First-principles data

## zirconium dibromide [P6₃/mmc], temperature: 300
r2SCAN+rVV10 results
lattice contribution to the thermal conductivity at room temperature, maximized over direction (Boltzmann equation, r2SCAN functional): 21.41 W m-1 K-1
Tr(κ_L)/3 of the isotopically pure material at room temperature (BTE, r2SCAN functional): 15.14 W m-1 K-1
4-phonon to total scattering rate ratio for heat-carrying modes (phonon BTE, r2SCAN, 300 K): 4.5 %
κ-weighted median phonon MFP (r2SCAN, BTE, 300 K): 73.2 nm
phononic thermal conductivity κ_ph parallel to the crystallographic a axis at room temperature from the BTE at the r2SCAN level: 21.41 W m-1 K-1
lattice contribution to the thermal conductivity along b at room temperature (Boltzmann transport, r2SCAN meta-GGA): 21.41 W m-1 K-1

## Al4B6O15 [R3], temperature: 300
DFT-r2SCAN results
lattice contribution to the thermal conductivity at room temperature, maximized over direction (Boltzmann equation, r2SCAN functional): 23.31 W m-1 K-1
Tr(κ_L)/3 of the isotopically pure material at room temperature (BTE, r2SCAN functional): 15.29 W m-1 K-1
4-phonon to total scattering rate ratio for heat-carrying modes (phonon BTE, r2SCAN, 300 K): 4.5 %
κ-weighted median phonon MFP (r2SCAN, BTE, 300 K): 81.8 nm
phononic thermal conductivity κ_ph parallel to the crystallographic a axis at room temperature from the BTE at the r2SCAN level: 11.18 W m-1 K-1
lattice contribution to the thermal conductivity along b at room temperature (Boltzmann transport, r2SCAN meta-GGA): 11.18 W m-1 K-1

## CsCuGeSe3 [P2221]
DFT-r2SCAN results
lattice contribution to the thermal conductivity at room temperature, maximized over direction (Boltzmann equation, r2SCAN functional): 1.53 W m-1 K-1

## Mg2NbO2F3 [Imm2]
DFT-r2SCAN results
lattice contribution to the thermal conductivity at room temperature, maximized over direction (Boltzmann equation, r2SCAN functional): 23.31 W m-1 K-1

## 2H-copper aluminum oxide, temperature: 300
DFT-r2SCAN results
lattice contribution to the thermal conductivity at room temperature, maximized over direction (Boltzmann equation, r2SCAN functional): 78.23 W m-1 K-1
Tr(κ_L)/3 of the isotopically pure material at room temperature (BTE, r2SCAN functional): 64.07 W m-1 K-1
4-phonon to total scattering rate ratio for heat-carrying modes (phonon BTE, r2SCAN, 300 K): 8.0 %
κ-weighted median phonon MFP (r2SCAN, BTE, 300 K): 73.5 nm
phononic thermal conductivity κ_ph parallel to the crystallographic a axis at room temperature from the BTE at the r2SCAN level: 55.49 W m-1 K-1
lattice contribution to the thermal conductivity along b at room temperature (Boltzmann transport, r2SCAN meta-GGA): 55.49 W m-1 K-1
expt.: CuAlO2 (delafossite, R-3m): thermal conductivity = 3.5 W/(m K) (298 K, bulk material)

## Cs₄BiSb₃ [P1̄]
DFT-r2SCAN results
lattice contribution to the thermal conductivity at room temperature, maximized over direction (Boltzmann equation, r2SCAN functional): 0.44 W m-1 K-1

## Tl₂CuCdScTe₄ [Cm]
DFT-r2SCAN results
lattice contribution to the thermal conductivity at room temperature, maximized over direction (Boltzmann equation, r2SCAN functional): 0.57 W m-1 K-1
Tr(κ_L)/3 of the isotopically pure material at room temperature (BTE, r2SCAN functional): 0.40 W m-1 K-1
4-phonon to total scattering rate ratio for heat-carrying modes (phonon BTE, r2SCAN, 300 K): 19.1 %
κ-weighted median phonon MFP (r2SCAN, BTE, 300 K): 13.9 nm
phononic thermal conductivity κ_ph parallel to the crystallographic a axis at room temperature from the BTE at the r2SCAN level: 0.27 W m-1 K-1
lattice contribution to the thermal conductivity along b at room temperature (Boltzmann transport, r2SCAN meta-GGA): 0.57 W m-1 K-1

## ZnGa₄ON₄ [R3m], temperature: 300, grain: 20
DFT-r2SCAN results
lattice contribution to the thermal conductivity at room temperature, maximized over direction (Boltzmann equation, r2SCAN functional): 83.72 W m-1 K-1
Tr(κ_L)/3 of the isotopically pure material at room temperature (BTE, r2SCAN functional): 79.39 W m-1 K-1
4-phonon to total scattering rate ratio for heat-carrying modes (phonon BTE, r2SCAN, 300 K): 6.0 %
κ-weighted median phonon MFP (r2SCAN, BTE, 300 K): 214.1 nm
phononic thermal conductivity κ_ph parallel to the crystallographic a axis at room temperature from the BTE at the r2SCAN level: 83.72 W m-1 K-1
lattice contribution to the thermal conductivity along b at room temperature (Boltzmann transport, r2SCAN meta-GGA): 83.72 W m-1 K-1

## Cs₂Co₂PtTe₆ [P2₁/c], temperature: 300
DFT-r2SCAN results
lattice contribution to the thermal conductivity at room temperature, maximized over direction (Boltzmann equation, r2SCAN functional): 1.16 W m-1 K-1
Tr(κ_L)/3 of the isotopically pure material at room temperature (BTE, r2SCAN functional): 0.85 W m-1 K-1
4-phonon to total scattering rate ratio for heat-carrying modes (phonon BTE, r2SCAN, 300 K): 9.0 %
κ-weighted median phonon MFP (r2SCAN, BTE, 300 K): 9.5 nm
phononic thermal conductivity κ_ph parallel to the crystallographic a axis at room temperature from the BTE at the r2SCAN level: 0.45 W m-1 K-1
lattice contribution to the thermal conductivity along b at room temperature (Boltzmann transport, r2SCAN meta-GGA): 0.96 W m-1 K-1

## LaGeSbO₆ [P312], temperature: 300, grain: 20
DFT-r2SCAN results
lattice contribution to the thermal conductivity at room temperature, maximized over direction (Boltzmann equation, r2SCAN functional): 10.07 W m-1 K-1
Tr(κ_L)/3 of the isotopically pure material at room temperature (BTE, r2SCAN functional): 9.28 W m-1 K-1
4-phonon to total scattering rate ratio for heat-carrying modes (phonon BTE, r2SCAN, 300 K): 4.3 %
κ-weighted median phonon MFP (r2SCAN, BTE, 300 K): 30.2 nm
phononic thermal conductivity κ_ph parallel to the crystallographic a axis at room temperature from the BTE at the r2SCAN level: 10.07 W m-1 K-1
lattice contribution to the thermal conductivity along b at room temperature (Boltzmann transport, r2SCAN meta-GGA): 10.07 W m-1 K-1

## In₄S₃ [C2/m], temperature: 300
DFT-r2SCAN results
lattice contribution to the thermal conductivity at room temperature, maximized over direction (Boltzmann equation, r2SCAN functional): 0.90 W m-1 K-1
Tr(κ_L)/3 of the isotopically pure material at room temperature (BTE, r2SCAN functional): 0.56 W m-1 K-1
4-phonon to total scattering rate ratio for heat-carrying modes (phonon BTE, r2SCAN, 300 K): 23.0 %
κ-weighted median phonon MFP (r2SCAN, BTE, 300 K): 3.5 nm
phononic thermal conductivity κ_ph parallel to the crystallographic a axis at room temperature from the BTE at the r2SCAN level: 0.39 W m-1 K-1
lattice contribution to the thermal conductivity along b at room temperature (Boltzmann transport, r2SCAN meta-GGA): 0.90 W m-1 K-1

## CaSnN₂ [R3̄m], temperature: 300
DFT-r2SCAN results
lattice contribution to the thermal conductivity at room temperature, maximized over direction (Boltzmann equation, r2SCAN functional): 18.38 W m-1 K-1
Tr(κ_L)/3 of the isotopically pure material at room temperature (BTE, r2SCAN functional): 17.16 W m-1 K-1
4-phonon to total scattering rate ratio for heat-carrying modes (phonon BTE, r2SCAN, 300 K): 3.8 %
κ-weighted median phonon MFP (r2SCAN, BTE, 300 K): 37.0 nm
phononic thermal conductivity κ_ph parallel to the crystallographic a axis at room temperature from the BTE at the r2SCAN level: 18.38 W m-1 K-1
lattice contribution to the thermal conductivity along b at room temperature (Boltzmann transport, r2SCAN meta-GGA): 18.38 W m-1 K-1

## ZnGa₂GeAs₄ [I4̄], temperature: 300
r2SCAN+rVV10 results
lattice contribution to the thermal conductivity at room temperature, maximized over direction (Boltzmann equation, r2SCAN functional): 28.44 W m-1 K-1
Tr(κ_L)/3 of the isotopically pure material at room temperature (BTE, r2SCAN functional): 28.45 W m-1 K-1
4-phonon to total scattering rate ratio for heat-carrying modes (phonon BTE, r2SCAN, 300 K): 10.0 %
κ-weighted median phonon MFP (r2SCAN, BTE, 300 K): 247.1 nm
phononic thermal conductivity κ_ph parallel to the crystallographic a axis at room temperature from the BTE at the r2SCAN level: 28.44 W m-1 K-1
lattice contribution to the thermal conductivity along b at room temperature (Boltzmann transport, r2SCAN meta-GGA): 28.44 W m-1 K-1

## ZnCo₂S₃ [I4̄m2], temperature: 300
r2SCAN+rVV10 results
remark: without scattering by spins
lattice contribution to the thermal conductivity at room temperature, maximized over direction (Boltzmann equation, r2SCAN functional): 41.40 W m-1 K-1
Tr(κ_L)/3 of the isotopically pure material at room temperature (BTE, r2SCAN functional): 39.88 W m-1 K-1
phononic thermal conductivity κ_ph parallel to the crystallographic a axis at room temperature from the BTE at the r2SCAN level: 41.40 W m-1 K-1
lattice contribution to the thermal conductivity along b at room temperature (Boltzmann transport, r2SCAN meta-GGA): 41.40 W m-1 K-1
lattice thermal conductivity along the c axis at room temperature (BTE, r2SCAN): 29.41 W m-1 K-1

## YMgO2F [R3m], temperature: 300
DFT-r2SCAN results
lattice contribution to the thermal conductivity at room temperature, maximized over direction (Boltzmann equation, r2SCAN functional): 15.99 W m-1 K-1
Tr(κ_L)/3 of the isotopically pure material at room temperature (BTE, r2SCAN functional): 15.27 W m-1 K-1
4-phonon to total scattering rate ratio for heat-carrying modes (phonon BTE, r2SCAN, 300 K): 5.0 %
κ-weighted median phonon MFP (r2SCAN, BTE, 300 K): 47.2 nm
phononic thermal conductivity κ_ph parallel to the crystallographic a axis at room temperature from the BTE at the r2SCAN level: 15.99 W m-1 K-1
lattice contribution to the thermal conductivity along b at room temperature (Boltzmann transport, r2SCAN meta-GGA): 15.99 W m-1 K-1

## corundum-type Mg₄Ta₂O₉
DFT-r2SCAN results
lattice contribution to the thermal conductivity at room temperature, maximized over direction (Boltzmann equation, r2SCAN functional): 8.50 W m-1 K-1
phonon thermal conductivity divided by linear expansion coefficient at room temperature from r2SCAN: 0.97 MW/m